Calculated properties

Formula, Space group, Case, Theory, Remark, Result
hexagonal-diamond Ge, No. 194, +4.5% shear strain between [0001] and [11-20], DFT (LDA), -, calculated band gap 0.00 eV
SiTe₂, No. 122, -0.8% uniaxial strain along [001], r2SCANh, -, calculated minimum direct band gap 2.280 eV
ordered Hg₀.₅Mg₀.₅Se₀.₇₅Te₀.₂₅, No. 115, +1.6% biaxial strain in the (100) plane, PET-MAD-S 1.6 (machine-learned potential), without LO-TO splitting, ω_max(Γ) 296 cm^-1
CdZn3Si2O8, R-3m, -, DFT-r2SCAN, -, lowest zone-centre optic mode frequency (negative when imaginary) 74.12 cm^-1; isotropic average of the lattice thermal conductivity tensor at 300 K 4.136 W/m-K; phonon thermal conductivity κph in the plane normal to c at 300 K 4.331 W/m-K; lattice thermal conductivity parallel to c (300 K) 3.745 W/m-K; directionally averaged lattice thermal conductivity at 300 K without isotope scattering 4.177 W/m-K
NaHTe, No. 11, -, PET-OMat-S (machine-learned potential), -, cell volume per atom 24.6 A^3/atom
Y₂Sc₂CSn₂, No. 139, -, DFT-HSE06, -, calculated band gap 0.00 eV
ordered Mg₀.₄Cd₀.₂Zn₀.₄S, No. 119, -, PET-MAD-S 1.6+D3(BJ) (machine-learned potential), -, C44 32.48 GPa; VRH Poisson's ratio 0.344; isotropic aggregate VP 5.327 km/s; polycrystalline transverse sound velocity 2.598 km/s; Debye temperature (elastic) 312.4 K
SbGa₂B₂P₅, No. 160, at 1.5 GPa, DFT-PBEsol, -, cell volume per atom 17.1 A^3/atom